DFT results

Crystal	System	Method	Remark	Net s spin on the atom (in its PAW sphere) [electrons]	Net p spin on the atom (in its PAW sphere) [electrons]	Net d spin on the atom (in its PAW sphere) [electrons]
low-density amorphous InGaZnO$_4$ (5.53 g/cm³)	Ga atom (neighbours O at 1.81, 1.82 and 1.83 Å; H at 1.73 Å; nearest metal Zn at 3.15 Å; 1.73 Å from the defect) at an O vacancy holding two H (charge +1; as two H on metals; the missing O was bonded to 1 Ga and 2 Zn; nearest metals Zn at 1.8 Å, Ga at 2.2 Å, Zn at 2.5 Å, Zn at 3.3 Å and Ga at 3.7 Å)	HSE06 on r2SCAN geometries	a learned potential made the glass; the structure isn't a minimum in HSE06; this form is never the stable one in HSE06	-0.002	0.014	0.012